Computed values

formula, symmetry, functional, 450 nm reflectance [%], 550 nm reflectance [%], 633 nm reflectance [%], 650 nm reflectance [%]
IrPdP, P4/nmm, r²SCAN, 49, 46, 54, 55